graftonite-type iron(II) orthophosphate
functional: r²SCAN+U
net magnetization: 0.00 μB per atom

LuBiCl6 (C2)
functional: DFT-r2SCAN
theoretical density: 3.89 g cm⁻³
energy above the lowest-energy combination of other phases: -2 meV per atom
energy of cohesion: 3.66 eV atom⁻¹

CuO (P21/c)
functional: r²SCAN+U with independent particles and r²SCAN+U's gap, at long wavelengths
Δn(ω→0) in the IPA: 0.550
n(0) (IPA): 2.79
lab value: CuO (C2/c): refractive index = 2.63 (at 589 nm, 298 K); CuO (tenorite, C2/c): size of the birefringence = 0.54 (single crystal)

BaPd2Sb2 (111) (P4/nmm)
functional: DFT-r2SCAN
E_vac − EF: 3.75 eV

ScBeB4 (Cmmm)
functional: DFT-r2SCAN
r2SCAN electron-phonon resistivity at 300 K in the lowest-resistivity direction: 4.65 μΩ-cm
ρ_max/ρ_min over crystal directions in r2SCAN: 4.64
Ziman resistivity ρe-ph at T = 77 K (r²SCAN): 0.23 μΩ-cm
relative temperature coefficient of the electron-phonon resistivity, d(ln ρ)/dT, at 300 K: 0.568 % per K
r2SCAN Drude scattering time τ at 300 K: 21.6 fs
ħω_p (r²SCAN): 4.98 eV

15R-ZnS (R3m), temperature: 300
functional: DFT-HSE06
BTE-predicted c-direction phonon thermal conductivity κph at 300 K in HSE06: 29.64 W/mK
lab value: ZnS (cubic, F-43m): thermal conductivity = 27 W/(m K) (single crystal, undoped)

Cs5V2Se6 (C2/m), (001) surface
functional: DFT-PBEsol
remark: perhaps lowered by a distortion
γ_surf: 0.14 J m⁻²

delafossite AuAlO2 (R-3m), temperature: 300
functional: DFT-r2SCAN
κL,c(300 K) from DFT (r2SCAN) + phonon BTE: 35.21 W/mK